Computed values

A sheet of InGaSeTe [P63mc] (3 layers) was studied in HSE06+D3 (remark: doubtful), where its ionization energy equals 6.09 eV.

the (100) Au2Cu8Si surface [C2/m] (film thickness 19.0 Å) was studied in DFT-r2SCAN, where its mean distance to the nearest neighbour equals 2.487 Å, its distance between the film's outermost nuclei equals 18.25 Å and its shortest distance between two atoms equals 2.381 Å.

The (100) surface of Ba2Cu2Cd2S5 [C2/m] (13.2 Å film) was studied in MACE-MPA-0 (machine-learned potential), where its surface energy equals 0.45 J/m2.

the (100) Al3CuRu2 surface [Pmma] (film thickness 10.4 Å) was studied in HSE12s (remark: doubtful: it includes the strain energy of another functional's geometry), where its surface energy equals 2.22 J/m2.